DFT results

| Compound | Symmetry | Case | Method | Remark | γ_surf [J m⁻²] |
|---|---|---|---|---|---|
| cubic Sr2AuSb(111) | #225 | - | r2SCAN+rVV10 | may be polar | 0.74 |
| cubic BaTiO3(100) | #221 | - | r²SCAN | - | 1.14 |
| monoclinic K3TeSeSBr(10-1) | #6 | - | r²SCAN | - | 0.17 |
| tetragonal WTc(110) | #131 | - | r²SCAN | - | 3.22 |
| orthorhombic CS2(201) | #64 | - | r2SCAN+rVV10 | - | 0.11 |
| orthorhombic YRe2SiC(111) | #63 | - | r²SCAN | - | 2.24 |
| orthorhombic Rb2Ag5Au5(130) | #47 | - | r²SCAN | - | 0.70 |
| Pt5ZnAs | P4/mmm | (001) surface | r²SCAN | - | 1.16 |
| rhombohedral ordered Cd0.5Zn0.5Te0.5Se0.5(11-20) | #160 | - | r2SCAN+rVV10 | - | 0.45 |
| monoclinic AgCd2GaSe2S2(11-1) | #8 | - | r2SCAN+rVV10 | - | 0.37 |
| rhombohedral NbN(10-11) | #166 | - | GGA-PBEsol | - | 2.37 |
| trigonal ordered Ge0.5Si0.5B19As19(11-20) | #143 | - | r²SCAN | may be polar | 1.82 |
| V2Mo | P-3m1 | (01-12) surface | r²SCAN | - | 3.03 |
| hexagonal KTaSe3(11-21) | #194 | - | r2SCAN+rVV10 | - | 0.50 |
| rhombohedral ordered PbSn0.5Ge0.5Te2(01-15) | #160 | - | r²SCAN | - | 0.25 |
| monoclinic ordered Y2Ge0.5Si1.5O7(001) | #6 | - | r²SCAN | - | 1.04 |
| KAg3Au2 | P6/mmm | (30-31) surface | r²SCAN | - | 0.72 |
| AlZr4N3 | P63/mmc | (10-10) surface | GGA-PBEsol | - | 1.88 |
| TaAs4 | C2/c | (110) surface | r2SCAN+rVV10 | - | 0.63 |
| tetragonal Ta3B2(221) | #127 | - | r²SCAN | - | 3.52 |
| perovskite NaSbO3 | Pnma | (101) surface | r²SCAN | may be polar | 1.56 |
| trigonal Sr3Mg2CdZn3Sb6(11-23) | #157 | - | r²SCAN | - | 0.44 |
| Ga4GeO4 | I-4 | (121) surface | r²SCAN | - | 0.68 |
| CoF2 | Pa-3 | (201) surface | r²SCAN | - | 0.71 |
| monoclinic Sr3GeS2(001) | #12 | - | r2SCAN+rVV10 | may be polar | 0.98 |
| hexagonal LuY2Ga3O9(11-20) | #185 | - | r²SCAN | - | 0.93 |
| CsRbTlAsTe3 | P213 | (310) surface | r2SCAN+rVV10 | perhaps lowered by a distortion | 0.30 |
| hexagonal KBeSb(11-24) | #194 | - | r²SCAN | - | 0.49 |
| monoclinic Y3NTe3(011) | #14 | - | r2SCAN+rVV10 | - | 0.79 |
| monoclinic TiWO4(011) | #14 | - | r2SCAN+rVV10 | - | 1.38 |
| wurtzite-stannite Cu2CdSiS4(110) | - | - | r²SCAN | - | 0.33 |
| Ni3Be2Si2 | R-3m | (01-18) surface, no spin | r²SCAN | - | 1.98 |